Computed values

When the Va<sub>Cs</sub><sup>×</sup> defect in cubic SnCs<sub>2</sub>I<sub>6</sub> in Fm-3m (simulation box of 36 atoms) is calculated with DFT (PBE), the mean outward shift of the defect site's first shell of neighbours is 0.064 Å and the largest shift of a host atom is 0.067 Å.

We ran r2SCAN meta-GGA on a neutral Ge vacancy (next to 4 Si) in Sn2GeSi in P3m1 (32-atom cell) and found that its mean outward shift of the defect site's first shell of neighbours is -0.649 Å and its largest shift of a host atom is 2.347 Å.

When the Va<sub>Ti</sub><sup>×</sup> defect in monoclinic TiS<sub>3</sub> in P2<sub>1</sub>/m (simulation box of 32 atoms) is calculated with r2SCAN+D3(BJ), the mean outward shift of the defect site's first shell of neighbours is 0.063 Å and the largest shift of a host atom is 0.211 Å.

We ran DFT (PBE) on the Va<sub>Ca</sub><sup>×</sup> defect in tetragonal Ni<sub>2</sub>CaSi<sub>2</sub> in I4/mmm (simulation box of 25 atoms) and found that its mean outward shift of the defect site's first shell of neighbours is -0.009 Å and its largest shift of a host atom is 0.032 Å.

When the Va<sub>O</sub><sup>×</sup> defect (3-fold site) in rhombohedral ordered In<sub>0.5</sub>Al<sub>1.5</sub>O<sub>3</sub> in R3 (simulation box of 40 atoms) is calculated with DFT (PBE), the mean outward shift of the defect site's first shell of neighbours is 0.115 Å and the largest shift of a host atom is 0.347 Å.

We ran PBE+D3(BJ) on the Va<sub>Se</sub><sup>×</sup> defect (site 1 of 5) in monoclinic Al<sub>6</sub>Se<sub>5</sub>S in Cm (simulation box of 36 atoms) and found that its mean outward shift of the defect site's first shell of neighbours is -0.303 Å and its largest shift of a host atom is 0.358 Å.

We ran DFT (PBE) on the Mg<sub>K</sub><sup>×</sup> defect in cubic ordered KMg<sub>0.5</sub>Zn<sub>0.5</sub>F<sub>3</sub> in Fm-3m (simulation box of 30 atoms) and found that its mean outward shift of the defect site's first shell of neighbours is 0.001 Å and its largest shift of a host atom is 0.346 Å.

When the Va<sub>W</sub><sup>×</sup> defect in tetragonal ordered W<sub>0.5</sub>Mo<sub>0.5</sub>O<sub>3</sub> in P4mm (simulation box of 32 atoms) is calculated with DFT (PBEsol), the mean outward shift of the defect site's first shell of neighbours is -0.397 Å and the largest shift of a host atom is 1.671 Å.

When a neutral Fe-on-Mg antisite (site 3 of 3) in Mg6CdFeO8 in P4/mmm (32-atom cell) is calculated with DFT (PBE), the mean outward shift of the defect site's first shell of neighbours is 0.067 Å and the largest shift of a host atom is 0.146 Å.

We ran DFT (PBE) on the Va<sub>Nb</sub><sup>×</sup> defect (8-fold site) in γ-Nb<sub>5</sub>Si<sub>3</sub> (simulation box of 32 atoms) (remark: doubtful: the result may have an error that comes from the set-up or the analysis) and found that its mean outward shift of the defect site's first shell of neighbours is -0.089 Å.

We ran DFT (PBE) on the Va<sub>Zn</sub><sup>×</sup> defect in B3 ZnO (simulation box of 32 atoms) and found that its mean outward shift of the defect site's first shell of neighbours is 0.202 Å and its largest shift of a host atom is 0.202 Å.

We ran DFT (PBE) on the Va<sub>Sr</sub><sup>×</sup> defect (next to 1 S and 5 Se) in tetragonal ordered SrSe<sub>0.5</sub>S<sub>0.5</sub> in P4/nmm (simulation box of 32 atoms) and found that its mean outward shift of the defect site's first shell of neighbours is 0.032 Å and its largest shift of a host atom is 0.106 Å.

We ran r2SCAN meta-GGA on the Pt<sub>W</sub><sup>×</sup> defect in MoPt2-type Pt<sub>2</sub>W (simulation box of 27 atoms) and found that its mean outward shift of the defect site's first shell of neighbours is 0.033 Å and its largest shift of a host atom is 0.042 Å.

When a neutral Se vacancy (site 1 of 4) in TaNbW2Se8 in Pmm2 (24-atom cell) is calculated with rev-vdW-DF2, the mean outward shift of the defect site's first shell of neighbours is 0.182 Å and the largest shift of a host atom is 0.352 Å.

When a neutral Si-on-Pt antisite in orthorhombic PtSi in Pnma (32-atom cell) is calculated with DFT (PBE), the mean outward shift of the defect site's first shell of neighbours is 0.019 Å and the largest shift of a host atom is 0.259 Å.

When the Va<sub>O</sub><sup>×</sup> defect (next to 2 Ge and 1 Si) in orthorhombic ordered Ge<sub>0.5</sub>Si<sub>0.5</sub>O<sub>2</sub> in Cmmm (simulation box of 48 atoms) is calculated with DFT (PBE), the mean outward shift of the defect site's first shell of neighbours is -0.006 Å and the largest shift of a host atom is 0.236 Å.